Calculated properties

Al diffusion along the Σ3 (112)[1-10] symmetric tilt grain boundary in fcc Ir
functional: DFT-r2SCAN
remark: this method missed its lab check
energy of substitutional Al relative to the lowest-energy Al configuration there: 0.00 eV
energy of the Al–vacancy complex on Ir sites above the most stable Al configuration there: 1.42 eV
interstitial or interstitialcy Al defect energy, with the most stable Al state there as zero: 2.29 eV